Computed values

| formula | case | method | remark | A_iso(²⁹Si) [MHz] | ²⁹Si anisotropic hyperfine parameter b (with A∥ = a + 2b) [MHz] |
|---|---|---|---|---|---|
| monoclinic HfO2 | silicon dopant on a hafnium site paired with a sulfur dopant on an oxygen site, charge -1, spin 1/2, on the O site with 4 Hf at a mean 2.20 Å, about C1 symmetry, nucleus: Si with 3 O at 1.66 to 1.70 Å and 1 S at 2.26 Å, part of the defect and with the most spin | HSE06 | this charge is never the stable one; the isotropic part lacks core polarization | -1287 | -38.7 |